[revPBE] TaRu₂Al intermetallic (P4/mmm, no. 123), Pt_Ru, on 1 of 16 sublattice sites: DOS within ~0.4 eV of EF = 0.371 states/eV per atom
[GGA-PBEsol] LaIr₃Ge₂ (lanthanum iridium germanide) (P6/mmm, no. 191): DOS within ~0.4 eV of EF = 0.340 states/eV per atom